rhombohedral SrBi2ZrO6 (R3, rhombohedral) / DFT (PBEsol) (remark: doubtful: two programs disagree under PBEsol) / hole effective mass mh* harmonically averaged over directions: 2.488 m0 / Voigt–Reuss–Hill shear modulus: 22.24 GPa / Hill-averaged Young's modulus: 61.77 GPa / VRH Poisson's ratio: 0.389 / polycrystalline P-wave velocity: 4.064 km s⁻¹ / vt (polycrystal): 1.733 km s⁻¹
trigonal MgBeZn2Te4 (P3m1, trigonal) / r2SCAN meta-GGA / hole effective mass mh* harmonically averaged over directions: 0.364 m0
Hf2ZrS5Te (P1) / HSE06+D3 / hole effective mass mh* harmonically averaged over directions: 0.370 m0 / energy relative to the composition-weighted average of Hf3S5Te and Zr3S5Te in their R3 forms: 0.596 meV per atom
monoclinic ordered In0.5Al1.5O3 (Cm, monoclinic) / mBJ (remark: doubtful) / hole effective mass mh* harmonically averaged over directions: 2.277 m0
WMoTe4 (Cmm2), sheet, 3 layers / r2SCAN+rVV10 (remark: doubtful) / hole effective mass mh* harmonically averaged over directions: 0.493 m0
monoclinic Ga2AlAs3 (C2, monoclinic) / r2SCAN meta-GGA / hole effective mass mh* harmonically averaged over directions: 0.173 m0
orthorhombic Mg4SiGeO8 (Pmc21, orthorhombic) / r2SCAN meta-GGA / hole effective mass mh* harmonically averaged over directions: 2.181 m0 / energy relative to the composition-weighted average of Mg2SiO4 and Mg2GeO4 in their Pnma forms: 3.654 meV per atom
cubic MgCuP (F-43m, cubic) / DFT-LDA / hole effective mass mh* harmonically averaged over directions: 0.196 m0
monoclinic LiH2N (C2/c, monoclinic) / MVS / hole effective mass mh* harmonically averaged over directions: 1.275 m0
orthorhombic ScOBr (scandium oxide bromide) (Pmmn, orthorhombic), 2D slab, 1 layer / rVV10 / hole effective mass mh* harmonically averaged over directions: 1.119 m0
monoclinic HfTeSe4 (P2/m, monoclinic), 2D slab, 2 layers / vdW-DF2 (remark: doubtful) / hole effective mass mh* harmonically averaged over directions: 0.445 m0
BeZnHg3Te5 (P1) / DFT (PBEsol) / hole effective mass mh* harmonically averaged over directions: 0.085 m0 / energy relative to the composition-weighted average of BeZn4Te5 and BeHg4Te5 in their I-4 forms: 3.008 meV per atom